DFT results

Calculations on an O atom (bonded to 4 In; 3.77 Å from the defect) at interstitial H (charge -1; as a hydroxyl; nearest metals In at 2.5 Å, In at 2.6 Å, In at 2.8 Å, In at 3.0 Å and In at 3.3 Å) in amorphous In-Ga oxide (In:Ga = 3:1) with r2SCAN meta-GGA (remark: not checked against measurements; a learned potential made the glass; it may ionize in a larger cell; metals trap two of the electrons, and in HSE06 such forms are almost never as stable as charge +1; without the cell's charged background, about 0.2 eV higher per unit of positive charge; with the core hole its sign may differ) yield an initial-state ΔBE(O 1s) vs. the O mean in the defect-free film of -0.67 eV and an initial-state ΔBE(O 1s) vs. the same atom without the defect of 0.11 eV.

With LAK on r2SCAN geometries, we obtain for a Zn atom (bonded to 4 O at 1.87 to 2.07 Å) in amorphous ternary oxide containing gallium and zinc in a mole ratio of 1 to 2 (defect-free, quenched sample 7) (remark: such values missed their lab check; a learned potential made the glass; the sign means little, as η is near 1) a ⁶⁷Zn quadrupole coupling constant (C_Q) of 20.1 MHz.

Calculations on an ordered monolayer of C6H6O (R-OH → RO* + H*, R = phenyl, H* on a surface anion) on Al2O3(1-102) (α phase, clean surface) (4.11 molecules per nm², 2 per cell) with BEEF-vdW on rev-vdW-DF2 geometries (remark: this kind of calculation missed its lab check; such changes were mostly too negative) yield a ΔΦ (vacuum level shift, no band bending) of -0.10 eV.

With HSE06 hybrid DFT, we obtain for Al on Sn's site next to Zn on Sn's site in rutile SnO2 (P42/mnm) (charge -2, spin 1/2, about Cs symmetry, nucleus: Sn with 6 O at 1.99 to 2.15 Å, 2.15 Å from the atom with the most spin) a net spin within the atom's Voronoi cell of -0.006 electrons, a N_s↑ − N_s↓ in the atom's PAW sphere of -0.004 electrons, a p-orbital spin population in the atom's PAW sphere of -0.007 electrons, an integrated d spin density inside the atomic PAW sphere of -0.002 electrons and an atomic f spin population ρ_f (PAW sphere) of 0.001 electrons.

Calculations on the aqueous cleavage of the Si-N bond of Si(NH2)3-NH2 (a cluster model of silicon nitride) by acid hydrolysis with H3O⁺ (6 further explicit waters, etchant at 1 mol/L, associative path) with r2SCAN-D4/SMD//B3LYP-D4 (remark: this method missed its lab check; ωB97M-V's Si-N barriers are far below those from measured etch rates) yield a Δ‡G at 25 °C (greatest increase from the reactants or any preceding local minimum, counting those off the path) of 42.0 kJ/mol and a log10(k_Eyring/s⁻¹) per bond at 25 °C with 1 mol/L etchant of 5.4.

With r2SCAN on r2SCAN+rVV10 geometries, we obtain for a free-standing (-111) film of 6 cation layers cut from monoclinic (P21/c) Hf0.5Zr0.5O2 (Hf and Zr in alternate planes, with 2 H2O taken up on each face, doped with 2 Gd for Hf and 1 O vacancy per 44 Å² cell, dopants in the middle layers) (remark: not checked against measurements) an E_sol (from bixbyite Gd2O3, releasing m-HfO2) of 0.753 eV per Gd.

Calculations on asymmetric coincidence-site-lattice GB in bcc Mo, Σ = 75, 52.2°, (3 -4 0)/(2 -11 10), with F interstitial (site ranked 92 of 129 from the most stable by a learned potential, 0.67 solute atoms per nm²) with RPBE (remark: not checked against measurements) yield a solute energy relative to that at its most favourable site in bulk Mo (negative values indicate a segregation tendency) of -0.69 eV.

Calculations on the reaction SiH2Cl* → SiH2* + Cl* (decomposition of an adsorbed fragment; the group's Cl moves to a surface Ge atom that is three or more bonds from its site, and its Si atom bonds to a surface Ge atom that is two bonds from its site) at the two atoms of one dimer (Ge-SiH2Cl and Ge-Cl) on otherwise clean Ge(001)-2×1 with its in-plane lattice constant strained by −3.0% (2.41 nm² cell) with rev-vdW-DF2//r2SCAN+rVV10 (remark: r2SCAN+rVV10 missed its lab check on barriers; a higher saddle may lie on the way; a state with two lone dangling bonds may have a lower, spin-polarized form; other bonds change too; the reference surface relaxed to a lower form) yield a barrier height of 1.00 eV and an activation energy of the reverse reaction of 0.24 eV.

With r2SCAN on r2SCAN+rVV10 geometries, we obtain for an N atom (bonded to N, and to N and Si of the surface) of intact adsorbed N2O on bare β-Si3N4(0001) (coverage 0.67 per nm²) (remark: the surface is metastable, as it has a lower form; less sure, as electrons probably drifted into a level that the hole pulls down) a Bader atomic charge q(N) in the core-hole final state, hole charge counted of -0.57 e and an extra electrons in the adsorbate's Bader volumes with the core hole relative to the ground state (overestimate of charge transfer) of 0.76.

Calculations on an ordered monolayer of the thiol C6H6S (R-SH → RS* + H*, R = phenyl, H* on a surface anion) on clean wurtzite ZnO(10-10) slab (2.98 molecules per nm², 1 per cell) with r2SCAN+rVV10 on rev-vdW-DF2 geometries (remark: not checked against measurements) yield a SAM formation energy per molecule vs the unfunctionalized surface and gas-phase precursor (negative if exothermic) of -2.47 eV.

Calculations on the reaction SiCl2F2* → SiCl2F* + F* on Si-terminated ZrSi2(021) (axes c < a < b) with harmonic transition-state theory on r2SCAN+rVV10//rev-vdW-DF2 (remark: the same calculation in rev-vdW-DF2 missed its lab check on barriers; DFT didn't follow the whole path) yield a base-10 logarithm of the forward reaction rate constant in s⁻¹ at 200 °C of 5.6, a base-10 logarithm of the forward reaction rate constant in s⁻¹ at 300 °C of 6.6, a base-10 logarithm of the forward reaction rate constant in s⁻¹ at 400 °C of 7.3, a log10 of the reverse rate constant in s⁻¹ at 300 °C, per site at unit coverages of -1.9 and a log10 of the reaction probability per incident gas molecule at 300 °C of -7.0.

Calculations on cleavage along the (210) plane of CoSi2 (Fm-3m) (fluorite-type structure, cut between atomic planes 0.59 Å apart, with Co outermost on one side and Si on the other) with RPBE on rescaled r2SCAN geometries (remark: not checked against measurements; may be of another magnetic state) yield a work of cleavage into two relaxed (1×1) surfaces of 3.49 J/m^2, a rigid W_sep (both faces together, unrelaxed) of 3.78 J/m^2 and a critical stress σ_c for rigid cleavage, estimated at the r²SCAN peak-stress opening of 25.8 GPa.

With RPBE//r2SCAN+rVV10, we obtain for the reaction CH3(g) + H* → CH4(g) (abstraction by a radical) at a surface N atom on hydrogen-terminated GaN(000-1) surface (H on three top atoms in four, 1.05 nm² cell) (remark: r2SCAN+rVV10 missed its lab check on barriers) an E_a (relative to the adsorbed state) of 0.45 eV, a ΔE_TS with reactants at infinite separation as reference of 0.45 eV and a reverse barrier from the adsorbed products of 0.48 eV.

Calculations on the reaction RuCl2(CO)3* → RuCl2(CO)2* + CO* on Al-terminated RuAl(100) precovered with 1.9 CH3CH(CH2)CH3 per nm² (1.07 nm² cell) with harmonic transition-state theory on r2SCAN+rVV10//rev-vdW-DF2 (remark: the same calculation in rev-vdW-DF2 missed its lab check on clean surfaces' barriers; may be too fast, as any rise to the separated fragments isn't counted) yield a log10 of the reactive sticking coefficient at 300 °C, neglecting site blocking by the layer of 0.0.

With HSE06 on r2SCAN+rVV10 geometries, we obtain for (Y, Ta):HfO2, antipolar orthorhombic Pbca, Y/(all cations) = 6.25%, Ta/(all cations) = 6.25% (clamped to the polar phase's (001) plane at -2% biaxial strain, in its own lowest orientation, one quasi-random Hf28Y2Ta2O64 cell) (remark: not checked against measurements) an energy relative to the polar orthorhombic Pca2_1 film of -52.7 meV per formula unit.

With optB86b-vdW on r2SCAN geometries, we obtain for vacancy-mediated migration of Ca in Si3Ti5 (P6_3/mcm) (on Ti's site, paired with a vacancy of Ti) (remark: not checked against measurements; an upper bound; activation energies built on it missed their lab check) an E_m along [001] of 2.75 eV, an upper limit on the migration energy for diffusion in all three dimensions of 3.82 eV and a highest transition-state energy among the impurity hops, referenced to the ground-state impurity–vacancy complex of 1.16 eV.

Calculations on (111) cleavage with Se replacing Ir atoms at the fracture plane in Ir (Fm-3m) (3.91 Se per nm² or 1 per 4 primitive cells of the plane, neutral cell, cut between atomic planes 2.22 Å apart, with Se on the relaxed surface after cleaving) with r2SCAN meta-GGA yield a partial charge on selenium from Bader analysis of -0.09 e, a d_min(Se-Ir) of 2.357 Å and a Se height above the topmost host atom of 1.34 Å.

Calculations on As-substituted β-Ga2O3 (C2/m, As on Ga sites, As/(As+Ga) = 8.33 at.%, 3.2×10²¹ cm⁻³) (periodic array of neutral dopants, site beside 6 O, at the undoped r2SCAN lattice, site symmetry m, no spin-orbit coupling) with LAK on r2SCAN geometries (remark: not checked against measurements) yield an E_V(doped) − E_V(undoped) with the host cores aligned of -0.100 eV, a VBM spectral weight of 92 % and an As character of the VBM of 0.1 %.

Calculations on an N atom (bonded to 2 C and Ta; N-C 1.45 to 1.46 Å, N-Ta 1.94 Å; one of 2 alike) of intact adsorbed Ta(NMe2)5 on monoclinic HfO2 (-111) surface after fluorination (18.3 × 10¹⁴ F atoms/cm²) (coverage 0.76 per nm²) with r2SCAN ΔSCF on r2SCAN+rVV10 geometries (remark: its lab check passed, but had no case like this; the surface is metastable, as it has a lower form; a bond of the surface opens) yield a N 1s core-level binding energy (CLBE, from the surface's pre-adsorption vacuum level, aligned to one measured peak) of 406.45 eV.

With detailed balance with unit sticking on r2SCAN+rVV10//rev-vdW-DF2, we obtain for Ni(EtCp)2 adsorbed on Ni/Si-terminated NiSi(010) (axes b < a < c) (remark: the same calculation in rev-vdW-DF2 missed its lab check on binding energies) a log10 of the rate constant for desorption in s⁻¹ at 200 °C of -4.0, a log10 of the rate constant for desorption in s⁻¹ at 300 °C of 0.3 and a log10 of the rate constant for desorption in s⁻¹ at 400 °C of 3.3.

With r2SCAN with semicore states, we obtain for a Zn atom (bonded to 4 O at 1.94 to 2.00 Å) (the higher in coupling of 2 such) in amorphous In-Zn oxide (In:Zn = 1:5) (defect-free, quenched sample 3) (remark: such values missed their lab check; a learned potential made the glass) a ⁶⁷Zn quadrupole coupling constant (C_Q) of 18.5 MHz.

With LDA on r2SCAN+rVV10 geometries, we obtain for a freestanding (-111)-oriented monoclinic ZrO2 (P21/c) thin film with a thickness of 6 cation layers (bare, doped with 1 Zn for Zr and 1 O vacancy per 44 Å² cell, dopants in the outermost cation layer) (remark: not checked against measurements) a solution energy, taking up wurtzite ZnO and giving off monoclinic ZrO2 of 0.418 eV per Zn and a dopant-induced shift in the vacuum-level step ΔE_vac (dopant side minus far side) of 0.08 eV.

Calculations on the reaction NH3(g) + H* → NH2* + H2(g) (exchange with a surface group; the molecule's H atom bonds to the surface group's H atom, and the rest of the molecule stays on the surface) at a surface In atom on otherwise uncovered (11-20) surface of InN (1.40 nm² cell) with rev-vdW-DF2//r2SCAN+rVV10 (remark: not checked against measurements; a higher saddle may lie on the way; a lower path may exist; the barrier may be largely the molecule's release from another site; the saddle covers only a later part of the step) yield an E_a (relative to the adsorbed state) of 1.59 eV, a ΔE_TS with reactants at infinite separation as reference of 0.08 eV and an overall energy barrier including desorption (largest rise from any state to a later one) of 1.62 eV.

With r2SCAN molecular dynamics, we obtain for one impact of a neutral 5 eV F atom on Si(100)-(2×1), with one Br on each dimer atom (incident along the normal, on a line that passes 0.93 Å from Br 2.1 Å above the top and 0.70 Å from Si at the top, slab at 0 K, depths below the host's highest atom, negative above it) (remark: one trajectory, not a mean) an instantaneous slab kinetic energy (t = 48.7 fs) of 1.79 eV, an instantaneous slab kinetic energy (t = 58.9 fs) of 1.70 eV, an instantaneous slab kinetic energy (t = 79.7 fs) of 1.47 eV, an instantaneous slab kinetic energy (t = 96.3 fs) of 2.47 eV, an instantaneous slab kinetic energy (t = 110.6 fs) of 2.60 eV and an instantaneous slab kinetic energy (t = 138.8 fs) of 2.04 eV.